First-principles data

## AsAuCa [P63/mmc], temperature: 300 K
r2SCAN results
median speed (heat carriers along the best direction): 1.5 km/s
median lifetime (heat carriers along the best direction): 9.2 ps

## Bi3RbS5 [Pnma], temperature: 300 K
r2SCAN+rVV10 results
median speed (heat carriers along the worst direction): 0.87 km/s
median lifetime (heat carriers along the worst direction): 18 ps

## CFN2Y [P21/m], temperature: 300 K
r2SCAN results
median speed (heat carriers along the worst direction): 2.1 km/s
median lifetime (heat carriers along the worst direction): 7.4 ps

## BaO6RuSb [P312], temperature: 600 K
r2SCAN results
median speed (heat carriers along the best direction): 2.0 km/s
median lifetime (heat carriers along the best direction): 4.4 ps

## B2MgO4 [Pbcn], temperature: 600 K
r2SCAN results
median speed (heat carriers along the best direction): 5.1 km/s
median lifetime (heat carriers along the best direction): 0.39 ps

## MgO6PdTe [P-31c], temperature: 600 K
r2SCAN results
median speed (heat carriers along the best direction): 2.8 km/s
median lifetime (heat carriers along the best direction): 5.9 ps

## InTe [P-6m2], temperature: 300 K
r2SCAN+rVV10 results
median speed (heat carriers along the worst direction): 0.67 km/s
median lifetime (heat carriers along the worst direction): 67 ps

## InLaS3 [P21/m], temperature: 300 K
r2SCAN+rVV10 results
median speed (heat carriers along the worst direction): 1.1 km/s
median lifetime (heat carriers along the worst direction): 13 ps